Relaxed structures from a DFT study of interstitial Zn near the interface of amorphous HfO2 on amorphous InGaZn4O7

They can include metastable forms and reference structures, such as a clean host or a free molecule. Learned potentials proposed many of the starting structures, and made any amorphous part.

A periodic cell (Ga11Hf40In11O157Zn45), relaxed in r2SCAN:
264
Lattice="11 0 0 0 11 0 0 0 26.5684" pbc="T T T"
O 4.38 8.607 0.098
O 2.952 6.435 0.619
O 10.822 6.867 0.578
In 1.506 2.489 0.858
O 6.762 8.963 0.911
O 9.729 9.427 0.858
Zn 7.108 7.118 0.984
Zn 9.385 5.525 1.081
Zn 0.12 10.787 1.057
O 6.115 5.497 1.298
O 1.868 9.954 1.32
Zn 5.856 1.779 1.448
O 1.242 4.466 1.451
Zn 2.886 8.356 1.452
O 5.169 10.951 1.5
In 7.99 10.493 1.603
O 10.864 1.557 1.998
Zn 4.377 5.979 1.978
Zn 3.311 0.037 2.13
O 7.778 1.451 2.278
Zn 10.149 8.043 2.251
O 8.942 4.152 2.399
O 8.572 6.865 2.372
O 2.632 1.836 2.483
O 5.382 3.222 2.596
Zn 5.515 9.162 2.582
Ga 9.298 2.349 2.702
Zn 6.872 4.378 2.716
O 4.227 7.785 2.844
Zn 1.459 5.189 3.203
O 3.434 5.413 3.605
O 0.104 6.559 3.61
O 7.062 9.949 3.592
Zn 0.973 1.865 3.717
In 3.727 3.209 3.786
O 10.213 9.195 3.926
O 4.014 10.554 3.969
In 9.041 5.791 4.163
Zn 5.797 0.28 4.382
O 1.689 3.553 4.411
O 9.926 1.951 4.461
O 2.191 8.385 4.524
O 7.175 4.843 4.589
Ga 3.595 7.029 4.633
Zn 10.186 0.006 4.726
Ga 0.412 7.986 4.765
Zn 8.188 8.989 4.843
O 5.042 2.062 5.045
O 1.272 0.322 5.082
Ga 2.756 10.047 5.159
Zn 6.404 3.35 5.499
O 8.272 7.247 5.616
O 5.087 7.403 5.651
O 10.065 5.016 5.849
Zn 1.071 4.731 5.905
Zn 9.584 3.112 6.105
Zn 6.525 6.141 6.106
O 8.928 10.406 6.117
O 2.431 6.136 6.218
O 6.049 10.846 6.368
Ga 1.206 1.399 6.638
O 0.11 7.947 6.567
O 7.802 2.445 6.74
Zn 5.365 8.986 6.735
Zn 4.705 1.305 6.789
O 5.373 4.523 6.848
O 0.485 3.052 6.907
O 3.312 9.495 6.872
Ga 7.71 0.54 6.954
In 9.477 6.616 7.342
O 2.869 1.134 7.389
Zn 10.327 9.598 7.424
Zn 3.721 5.302 7.476
Zn 2.016 7.693 7.546
O 0.06 0.4 7.688
O 7.64 5.569 7.927
O 6.37 8.359 8.329
In 6.612 3.669 8.416
O 5.244 2.035 8.516
Ga 2.685 10.487 8.462
Zn 0.659 3.916 8.711
O 10.705 5.6 8.736
O 9.429 8.423 8.747
O 7.719 0.297 8.76
O 3.48 6.933 8.832
O 1.406 9.164 8.776
O 2.627 4.172 8.868
Zn 3.333 2.384 9.214
Ga 0.249 0.969 9.443
Zn 4.658 8.376 9.421
Zn 5.763 0.558 9.634
In 6.754 6.474 9.594
O 4.204 10.265 9.597
O 2.055 0.804 9.828
O 10.699 2.643 9.83
In 7.731 9.364 9.79
O 5.35 4.92 10.023
In 10.967 8.972 10.336
Zn 8.283 1.388 10.429
O 7.383 3.151 10.426
In 3.29 5.535 10.438
O 10.124 10.914 10.394
Ga 10.307 5.937 10.473
O 6.064 8.023 10.844
O 8.449 6.148 10.88
O 6.927 0.005 11.108
O 4.078 2.121 11.056
O 0.579 7.13 11.069
Zn 5.58 3.383 11.354
In 3.342 0.008 11.527
O 8.959 8.889 11.509
Zn 8.429 4.297 11.646
O 10.425 4.584 11.75
Zn 10.783 2.657 11.782
O 1.6 9.812 11.932
O 2.288 4.615 12.084
O 3.729 6.89 12.126
Zn 2.089 7.969 12.172
Zn 9.413 10.656 12.246
O 9.098 1.628 12.304
Zn 2.745 2.693 12.401
Zn 8.309 7.401 12.537
Ga 5.188 7.966 12.537
O 4.715 9.751 12.603
Zn 6.389 10.79 12.945
O 1.023 1.846 12.999
Zn 0.599 5.461 13.072
O 5.156 4.02 13.175
O 6.547 7.051 13.421
O 3.713 0.955 13.476
O 8.196 4.129 13.585
Zn 3.513 5.157 13.591
Zn 1.052 10.89 13.688
O 6.55 1.621 13.8
O 1.387 7.149 13.78
Ga 8.274 2.292 13.86
O 9.538 6.694 13.898
O 10.213 10.004 13.888
Zn 6.489 5.108 13.97
Zn 10.745 8.15 14.316
O 7.154 9.602 14.307
O 2.964 3.234 14.411
Zn 4.084 10.277 14.604
Hf 4.812 2.245 14.675
O 10.95 4.298 14.659
O 4.514 8.239 14.77
O 2.178 9.761 14.902
Hf 1.15 2.717 14.997
O 9.302 1.543 15.193
Hf 9.282 5.275 15.334
O 3.115 5.783 15.425
Hf 2.576 7.739 15.414
Hf 8.741 10.345 15.375
Hf 6.505 7.858 15.523
O 0.967 0.894 15.646
O 7.258 5.909 15.618
O 4.773 0.701 16.033
O 5.121 3.78 16.041
O 8.465 8.36 16.124
O 0.636 7.966 16.16
O 8.202 3.784 16.256
O 7.54 0.464 16.572
O 10.236 10.019 16.642
O 1.86 3.325 16.835
Hf 1.299 10.282 16.868
O 5.366 6.548 17.028
O 5.881 9.091 17.037
Hf 3.408 4.649 17.086
O 9.807 6.03 17.137
Hf 8.738 2.078 17.219
O 2.884 8.761 17.207
Hf 6.597 4.714 17.371
Hf 10.081 8.04 17.454
Hf 5.842 0.059 17.671
O 1.949 0.676 18.115
O 10.264 3.51 18.063
Hf 4.463 7.92 18.188
O 10.138 1.03 18.32
O 7.236 2.836 18.333
O 2.967 6.204 18.334
Hf 0.914 2.287 18.522
O 4.879 4.252 18.5
O 0.316 9.381 18.66
O 7.676 5.815 18.767
O 8.746 8.644 18.936
O 7.474 0.24 19.04
O 4.707 9.869 18.976
O 5.083 1.467 19.225
Hf 9.566 5.093 19.178
O 2.296 3.759 19.274
O 0.285 6.819 19.344
Hf 9.355 10.589 19.568
O 5.608 7.388 19.839
Hf 4.178 3.194 20.066
Hf 1.844 5.654 20.072
Hf 7.197 1.95 20.315
Hf 7.645 7.627 20.268
O 8.646 3.6 20.373
Hf 1.049 8.751 20.382
O 0.609 1.949 20.526
O 2.384 10.284 20.623
Hf 4.348 10.941 20.578
O 10.932 4.64 20.745
O 2.732 7.545 20.652
O 8.969 1.084 20.867
O 8.985 6.373 20.933
O 5.888 3.392 21.096
O 10.861 10.312 21.073
O 3.332 1.644 21.214
O 3.578 4.98 21.205
O 8.334 9.468 21.325
O 6.155 0.488 21.457
Hf 9.999 2.709 21.565
Hf 4.667 7.319 21.674
Hf 1.575 0.71 21.878
O 4.74 9.389 21.867
O 10.934 7.958 22.087
O 6.714 7.887 22.16
O 1.403 5.9 22.31
Hf 10.23 5.854 22.441
O 7.845 2.507 22.676
O 5.685 5.838 22.723
Hf 6.619 9.954 22.679
O 1.657 3.145 22.899
Hf 9.886 9.863 22.866
O 10.799 1.093 22.976
Hf 6.501 4.008 22.956
Hf 2.895 4.559 23.1
O 1.603 9.707 23.07
O 10.282 3.908 23.215
O 8.245 5.443 23.395
O 3.585 7.403 23.391
Hf 1.549 7.689 23.454
O 4.579 3.412 23.605
O 8.262 10.853 23.564
O 2.32 0.961 23.846
O 8.791 8.231 23.876
Hf 7.081 7 24.088
O 5.689 0.602 24.271
Hf 0.466 2.429 24.507
O 10.974 6.683 24.476
O 6.09 8.861 24.505
Hf 7.72 1.464 24.65
Zn 9.057 4.126 24.843
O 2.497 5.648 24.774
O 10.735 9.652 24.776
Hf 4.024 1.839 24.852
O 7.108 3.533 24.967
O 9.497 2.084 25.124
Hf 1.812 10.383 25.084
O 5.614 6.123 25.313
O 2.047 8.326 25.335
Hf 3.91 7.154 25.453
O 2.311 2.981 25.552
Hf 9.858 8.039 25.62
O 3.644 0.002 25.784
O 10.852 4.138 25.786
O 8.287 6.715 25.964
O 0.781 0.883 26.051
Hf 5.556 10.176 26.054
O 7.298 0.344 26.313
Zn 5.836 4.345 26.268
Hf 1.159 5.577 26.324
O 5.003 2.583 26.408

A periodic cell (Ga11Hf40In11O157Zn45, charge +1, net moment 1 μB), relaxed in r2SCAN:
264
Lattice="11 0 0 0 11 0 0 0 26.5684" pbc="T T T"
O 4.455 8.439 0.11
O 2.913 6.296 0.583
O 0.175 7.268 0.566
O 9.658 9.477 0.921
In 1.229 2.558 0.958
Zn 7.249 7.026 0.997
O 6.738 8.89 1.048
Zn 0.086 10.758 1.012
O 1.911 9.966 1.066
Zn 5.714 1.718 1.328
O 6.108 5.468 1.269
Zn 2.775 8.258 1.293
Zn 9.699 5.105 1.414
O 5.095 10.894 1.482
O 0.777 4.55 1.554
In 7.94 10.458 1.674
Zn 4.372 5.983 1.952
Zn 3.243 0.032 2.08
O 10.725 1.462 2.091
Zn 10.209 7.965 2.19
O 8.731 6.652 2.295
O 2.519 1.838 2.431
O 7.633 1.348 2.455
O 5.297 3.182 2.469
Zn 5.427 9.099 2.616
O 8.831 3.974 2.736
Zn 6.796 4.319 2.72
O 4.083 7.767 2.815
Ga 9.171 2.183 2.915
Zn 1.455 5.183 3.218
O 3.412 5.373 3.583
O 6.971 9.867 3.647
In 3.687 3.171 3.729
O 0.076 6.478 3.726
Zn 0.921 1.827 3.762
O 10.167 9.127 3.923
O 3.942 10.588 3.94
In 8.969 5.74 4.222
Zn 5.762 0.288 4.335
O 1.671 3.51 4.425
O 9.921 1.831 4.609
O 7.019 4.903 4.587
Ga 3.533 7.017 4.608
O 2.132 8.38 4.552
Ga 0.36 7.947 4.796
Zn 10.196 10.891 4.794
Zn 8.128 8.959 4.88
O 5.016 2.081 5.009
O 1.247 0.287 5.103
Ga 2.733 10.031 5.159
Zn 6.352 3.378 5.522
O 8.226 7.219 5.644
O 5.025 7.42 5.622
Zn 1.014 4.718 5.896
O 9.995 4.971 5.906
Zn 6.447 6.16 6.123
Zn 9.558 3.071 6.193
O 2.382 6.119 6.207
O 8.877 10.354 6.152
O 6.004 10.856 6.343
Ga 1.177 1.39 6.644
O 0.064 7.932 6.598
O 7.748 2.436 6.741
Zn 5.326 8.991 6.729
Zn 4.674 1.313 6.758
O 0.474 3.046 6.929
O 5.325 4.531 6.876
O 3.287 9.493 6.873
Ga 7.664 0.524 6.95
O 2.846 1.131 7.374
In 9.436 6.602 7.37
Zn 3.666 5.303 7.477
Zn 10.3 9.585 7.47
Zn 1.976 7.69 7.551
O 0.011 0.407 7.683
O 7.6 5.559 7.949
O 6.335 8.355 8.316
In 6.562 3.678 8.437
O 5.217 2.032 8.493
Ga 2.665 10.487 8.46
Zn 0.644 3.918 8.731
O 10.691 5.6 8.742
O 7.685 0.292 8.754
O 3.446 6.938 8.829
O 9.39 8.402 8.77
O 1.363 9.18 8.763
O 2.608 4.174 8.877
Zn 3.315 2.384 9.209
Ga 0.228 0.97 9.44
Zn 4.637 8.373 9.425
Zn 5.739 0.569 9.633
In 6.742 6.48 9.616
O 4.184 10.265 9.589
O 2.036 0.812 9.814
O 10.674 2.641 9.829
In 7.703 9.367 9.801
O 5.338 4.921 10.027
Zn 8.271 1.386 10.428
O 7.369 3.15 10.417
In 3.282 5.541 10.443
In 10.952 8.977 10.356
O 10.099 10.913 10.381
Ga 10.3 5.945 10.479
O 6.056 8.037 10.841
O 8.442 6.146 10.882
O 4.081 2.118 11.036
O 6.908 0.015 11.101
O 0.577 7.135 11.064
Zn 5.578 3.381 11.367
In 3.336 0.014 11.525
O 8.948 8.897 11.509
Zn 8.432 4.29 11.639
O 10.431 4.584 11.74
Zn 10.787 2.658 11.786
O 1.594 9.817 11.912
O 2.301 4.616 12.083
O 3.733 6.906 12.099
Zn 2.095 7.98 12.168
Zn 9.405 10.664 12.246
O 9.095 1.633 12.297
Zn 2.761 2.693 12.404
Zn 8.319 7.407 12.546
Ga 5.184 7.976 12.56
O 4.715 9.764 12.589
Zn 6.387 10.805 12.946
O 1.036 1.852 12.989
Zn 0.599 5.466 13.068
O 5.163 4.03 13.173
O 6.559 7.047 13.408
O 3.732 0.973 13.46
O 8.207 4.131 13.573
Zn 3.514 5.157 13.6
Zn 1.056 10.902 13.691
O 6.564 1.635 13.793
O 1.41 7.144 13.77
Ga 8.291 2.299 13.868
O 9.567 6.694 13.88
O 10.227 10.005 13.868
Zn 6.505 5.107 13.97
Zn 10.767 8.154 14.309
O 7.178 9.604 14.277
O 2.982 3.243 14.41
O 10.968 4.3 14.645
Zn 4.093 10.287 14.593
Hf 4.829 2.258 14.676
O 4.535 8.233 14.729
O 2.197 9.757 14.879
Hf 1.169 2.726 14.999
O 9.344 1.553 15.184
Hf 9.308 5.28 15.33
O 3.14 5.785 15.434
Hf 2.595 7.739 15.405
Hf 8.76 10.35 15.358
Hf 6.529 7.862 15.506
O 1.004 0.893 15.624
O 7.289 5.913 15.606
O 4.78 0.703 16.018
O 5.152 3.786 16.049
O 0.66 7.964 16.144
O 8.484 8.367 16.105
O 8.237 3.783 16.246
O 7.547 0.494 16.522
O 10.263 10.021 16.61
O 1.877 3.335 16.833
Hf 1.326 10.293 16.856
O 5.407 6.564 17.012
O 5.899 9.11 17.001
Hf 3.436 4.653 17.099
O 9.83 6.038 17.123
Hf 8.769 2.073 17.214
O 2.91 8.771 17.19
Hf 6.639 4.738 17.37
Hf 10.103 8.047 17.433
Hf 5.867 0.075 17.645
O 1.981 0.682 18.106
O 10.287 3.522 18.1
Hf 4.497 7.934 18.167
O 10.197 1.033 18.281
O 7.284 2.882 18.333
O 3.009 6.218 18.332
Hf 0.945 2.293 18.528
O 4.928 4.277 18.51
O 0.348 9.385 18.63
O 7.728 5.852 18.78
O 8.783 8.675 18.915
O 7.548 0.294 18.978
O 4.741 9.881 18.954
O 5.109 1.483 19.193
Hf 9.622 5.119 19.202
O 2.343 3.764 19.268
O 0.316 6.8 19.316
Hf 9.412 10.614 19.568
O 5.662 7.415 19.798
Hf 4.232 3.204 20.065
Hf 1.873 5.662 20.073
Hf 7.701 7.629 20.234
Hf 7.262 1.984 20.268
Hf 1.123 8.78 20.339
O 8.663 3.659 20.416
O 0.645 1.955 20.533
O 2.434 10.315 20.64
Hf 4.403 10.947 20.563
O 2.786 7.56 20.651
O 9.036 1.154 20.824
O 10.957 4.646 20.784
O 9.055 6.423 20.962
O 5.936 3.352 21.128
O 10.931 10.324 21.054
O 3.617 4.976 21.183
O 3.418 1.643 21.271
O 8.415 9.524 21.3
O 6.24 0.501 21.382
Hf 10.036 2.782 21.592
Hf 4.749 7.329 21.637
Hf 1.623 0.752 21.889
O 4.806 9.421 21.864
O 0.095 7.989 22.043
O 6.777 7.94 22.111
O 1.448 5.909 22.285
Hf 10.256 5.948 22.526
O 5.796 5.831 22.587
Hf 6.721 10.003 22.619
O 7.982 2.53 22.751
O 1.683 3.089 22.831
Hf 9.996 9.795 22.854
O 10.817 1.064 22.957
Hf 6.545 4.01 22.974
Hf 2.888 4.545 23.043
O 1.659 9.794 23.138
O 10.384 3.949 23.337
O 8.258 5.395 23.422
O 3.709 7.365 23.371
Hf 1.696 7.721 23.416
O 4.57 3.428 23.583
O 9.037 8.046 23.648
O 8.378 10.784 23.623
O 2.329 1.09 24.001
Hf 7.168 7.053 24.023
O 5.879 0.655 24.093
Hf 0.476 2.349 24.442
O 0.129 6.709 24.466
O 6.22 8.912 24.458
Hf 4.268 1.661 24.63
Hf 7.866 1.438 24.662
O 2.512 5.648 24.71
O 10.771 9.664 24.838
Zn 8.973 4.169 24.889
O 7.046 3.409 24.996
O 5.674 6.026 25.189
Hf 1.887 10.366 25.188
O 9.596 2.199 25.263
O 2.209 8.329 25.285
Hf 3.953 7.007 25.434
O 3.838 10.843 25.593
O 1.505 3.554 25.729
Hf 9.935 8.025 25.654
O 8.144 7.171 25.857
O 0.862 0.927 26.116
Hf 5.64 9.989 26.11
Zn 5.772 4.288 26.242
O 10.071 4.985 26.166
Hf 1.05 5.592 26.217
O 4.761 2.56 26.306
O 7.256 0.37 26.351

A periodic cell (Ga11Hf40In11O157Zn45, charge +2), relaxed in r2SCAN:
264
Lattice="11 0 0 0 11 0 0 0 26.5684" pbc="T T T"
O 7.514 8.758 0.135
O 4.617 8.567 0.174
O 2.98 6.544 0.566
O 10.798 7.039 0.659
In 1.546 2.662 0.775
Zn 7.095 7.013 0.825
Zn 9.398 5.499 1.083
O 9.801 9.588 1.097
Zn 0.18 10.905 1.078
O 1.944 10.043 1.248
Zn 6.06 1.719 1.282
O 6.077 5.474 1.335
Zn 2.924 8.424 1.339
O 1.311 4.611 1.431
O 5.427 10.758 1.501
In 7.896 10.397 1.559
Zn 3.47 0.131 1.859
Zn 4.341 6.047 1.925
O 10.962 1.68 1.999
O 2.729 1.878 2.345
Zn 10.159 8.06 2.323
O 7.879 1.33 2.382
O 8.559 6.872 2.389
O 8.976 4.134 2.454
O 5.578 3.015 2.632
Ga 9.351 2.326 2.722
Zn 6.897 4.366 2.711
O 4.143 7.779 2.873
Zn 5.323 9.216 2.883
Zn 1.52 5.194 3.208
O 7.063 9.833 3.548
Zn 1.086 1.86 3.646
O 3.517 5.379 3.599
In 3.821 3.196 3.667
O 0.152 6.532 3.679
O 4.086 10.596 3.876
O 10.258 9.175 4.022
In 9.051 5.784 4.153
Zn 5.89 0.394 4.305
O 1.785 3.524 4.385
O 9.993 1.927 4.482
O 7.176 4.848 4.594
O 2.226 8.402 4.605
Zn 10.238 0.006 4.739
Ga 3.599 7 4.658
Ga 0.46 7.961 4.817
Zn 8.233 8.979 4.847
O 1.359 0.359 5.042
O 5.032 2.083 5.06
Ga 2.833 10.088 5.097
Zn 6.399 3.362 5.497
O 8.288 7.236 5.63
O 5.106 7.424 5.638
O 10.071 4.995 5.836
Zn 1.087 4.699 5.862
Zn 9.603 3.099 6.094
Zn 6.535 6.153 6.096
O 8.95 10.412 6.112
O 2.444 6.109 6.2
O 6.113 10.868 6.276
Ga 1.241 1.415 6.607
O 0.123 7.904 6.608
O 7.819 2.451 6.721
Zn 5.396 9.015 6.728
Zn 4.72 1.252 6.774
O 5.391 4.543 6.848
O 3.427 9.648 6.819
O 0.509 3.057 6.886
Ga 7.737 0.548 6.953
In 9.476 6.599 7.344
O 2.884 1.206 7.402
Zn 10.345 9.591 7.432
Zn 3.737 5.296 7.484
O 0.087 0.403 7.64
Zn 1.957 7.613 7.609
O 7.643 5.564 7.941
O 6.372 8.368 8.317
In 6.602 3.681 8.422
Ga 2.708 10.504 8.43
O 5.279 2.026 8.477
O 7.725 0.298 8.749
Zn 0.676 3.909 8.704
O 10.725 5.593 8.712
O 9.427 8.418 8.731
O 1.424 9.177 8.72
O 3.479 6.93 8.813
O 2.642 4.18 8.857
Zn 3.345 2.383 9.19
Ga 0.256 0.961 9.411
Zn 4.663 8.375 9.43
In 6.771 6.484 9.605
O 4.212 10.265 9.576
Zn 5.746 0.592 9.675
O 2.056 0.789 9.806
O 10.712 2.634 9.8
In 7.738 9.373 9.788
O 5.363 4.92 9.99
In 10.992 8.982 10.331
Zn 8.286 1.379 10.43
O 7.389 3.15 10.398
In 3.301 5.532 10.444
O 10.123 10.907 10.354
Ga 10.326 5.934 10.457
O 6.074 8.022 10.834
O 8.47 6.141 10.857
O 4.11 2.099 11.005
O 0.617 7.126 10.991
O 6.929 10.998 11.098
Zn 5.59 3.38 11.353
O 8.977 8.884 11.485
In 3.326 10.986 11.513
Zn 8.446 4.293 11.636
O 10.446 4.573 11.716
Zn 10.797 2.643 11.765
O 1.581 9.79 11.884
O 2.313 4.584 12.063
O 3.73 6.91 12.058
Zn 2.082 7.955 12.166
Zn 9.433 10.648 12.242
O 9.104 1.617 12.283
Zn 2.768 2.657 12.395
Zn 8.321 7.408 12.537
Ga 5.182 7.96 12.562
O 4.719 9.748 12.569
Zn 6.389 10.782 12.949
O 1.03 1.817 12.967
Zn 0.577 5.432 13.088
O 5.148 4.014 13.151
O 3.719 0.951 13.429
O 6.566 7.035 13.393
O 8.186 4.108 13.552
Zn 3.489 5.101 13.613
Zn 1.037 10.874 13.694
O 6.55 1.615 13.781
O 1.382 7.115 13.751
Ga 8.28 2.275 13.857
O 9.551 6.663 13.869
O 10.207 9.976 13.879
Zn 6.485 5.097 13.952
Zn 10.741 8.123 14.332
O 7.167 9.589 14.293
O 2.954 3.201 14.403
O 10.931 4.261 14.636
Zn 4.074 10.261 14.583
Hf 4.812 2.228 14.674
O 4.524 8.205 14.703
O 2.178 9.72 14.853
Hf 1.137 2.683 14.995
O 9.312 1.521 15.184
Hf 9.27 5.255 15.326
O 3.097 5.752 15.42
Hf 2.574 7.712 15.389
Hf 8.749 10.314 15.392
Hf 6.508 7.845 15.523
O 0.987 0.847 15.619
O 7.248 5.892 15.597
O 4.763 0.671 16.003
O 5.101 3.762 16.028
O 0.641 7.916 16.149
O 8.468 8.336 16.124
O 8.182 3.759 16.224
O 7.541 0.442 16.576
O 10.264 9.977 16.643
O 1.825 3.287 16.824
Hf 1.314 10.254 16.869
O 5.357 6.547 17.006
O 5.872 9.079 17.032
Hf 3.364 4.624 17.098
O 9.785 6.005 17.118
Hf 8.73 2.067 17.211
O 2.893 8.752 17.157
Hf 6.572 4.704 17.351
Hf 10.104 8.005 17.477
Hf 5.824 0.046 17.669
O 1.92 0.653 18.13
O 10.235 3.488 18.072
Hf 4.446 7.908 18.175
O 10.108 0.998 18.324
O 7.225 2.835 18.318
O 2.937 6.199 18.324
Hf 0.875 2.262 18.545
O 4.853 4.25 18.485
O 7.656 5.822 18.748
O 0.368 9.328 18.675
O 8.751 8.648 18.936
O 4.646 9.877 18.956
O 7.434 0.226 19.054
O 5.06 1.473 19.211
O 2.26 3.769 19.238
Hf 9.549 5.093 19.173
O 0.208 6.744 19.3
Hf 9.312 10.591 19.613
O 5.562 7.369 19.828
Hf 4.136 3.202 20.062
Hf 1.804 5.651 20.064
Hf 7.613 7.605 20.222
Hf 7.165 1.965 20.287
O 8.613 3.613 20.389
Hf 1.024 8.782 20.437
O 0.545 1.948 20.545
O 2.681 7.527 20.636
Hf 4.31 10.961 20.564
O 10.89 4.633 20.787
O 2.353 10.276 20.751
O 8.927 1.111 20.876
O 8.964 6.381 20.902
O 5.863 3.41 21.072
O 10.809 10.316 21.117
O 3.276 1.667 21.169
O 3.481 4.913 21.245
O 8.31 9.473 21.345
O 6.118 0.514 21.453
Hf 9.949 2.732 21.6
Hf 4.608 7.347 21.669
O 4.763 9.392 21.798
Hf 1.531 0.76 21.937
O 6.701 7.849 22.119
O 10.872 7.926 22.124
O 1.352 5.89 22.363
Hf 10.18 5.861 22.43
Hf 6.638 9.962 22.612
O 7.82 2.51 22.688
O 5.554 5.858 22.778
O 1.556 3.041 22.879
Hf 6.455 4.028 22.924
Hf 9.934 9.832 22.977
O 10.754 1.1 23.074
Hf 2.797 4.487 23.136
O 1.289 9.72 23.176
O 10.203 3.953 23.291
O 8.139 5.45 23.276
O 3.51 7.544 23.36
Hf 1.462 7.662 23.538
O 4.531 3.394 23.571
O 8.258 10.827 23.625
O 2.51 0.798 23.796
Hf 7.028 6.989 24.002
O 8.703 8.202 23.985
O 5.707 0.595 24.265
O 5.899 8.824 24.375
Hf 7.738 1.533 24.598
Hf 0.348 2.534 24.555
O 10.949 6.741 24.6
Hf 4.043 1.825 24.835
O 2.512 5.733 24.755
O 7.014 3.548 24.921
Zn 8.97 4.371 24.971
O 10.634 9.637 25.001
Hf 1.791 10.416 25.136
O 9.421 2.243 25.25
O 2.333 2.987 25.41
O 5.669 6.172 25.368
Hf 3.981 7.259 25.373
O 2.135 8.403 25.378
O 3.702 0.003 25.89
O 10.961 4.201 25.854
Hf 9.566 8.175 25.856
Hf 5.635 10.169 25.926
O 0.797 0.978 26.045
O 8.47 6.198 25.987
Zn 5.788 4.346 26.248
Hf 1.129 5.794 26.298
O 7.225 0.5 26.365
O 4.949 2.595 26.453
